Within r2SCAN+rVV10, a free-standing (011) film of 8 cation layers cut from polar orthorhombic (Pca21) HfO2 (polar axis c, with 1 × (O²⁻ added on the positive face and O²⁻ taken off on the negative face) per 37 Å² cell) (remark: not checked against measurements; it may have no barrier to the lower form; only metastable) is found to have a mean bond length in cation layer 7 (counted from the polarization's positive face) of 2.114 Å and a mean bond length in cation layer 8 (counted from the polarization's positive face) of 2.043 Å. Within r2SCAN+rVV10, an unsupported 7-cation-layer ZrO2 (100) slab cleaved from the antipolar Pbca phase (pristine surface, indexed using lattice parameters 10.1, 5.3 and 5.1 Å) (remark: not checked against measurements) is found to have a mean bond length in cation layer 7 (counted from the face with the higher vacuum level) of 2.088 Å. Within r2SCAN+rVV10, a free-standing Hf0.5Zr0.5O2 slab (parent phase: monoclinic P21/c, orientation: (110), cation layers: 8) (alternate-plane Hf/Zr ordering, ε_biaxial = +1.5%, bare surfaces) (remark: not checked against measurements) is found to have a mean bond length in cation layer 7 (counted from the face with the higher vacuum level) of 2.137 Å and a mean bond length in cation layer 8 (counted from the face with the higher vacuum level) of 2.081 Å.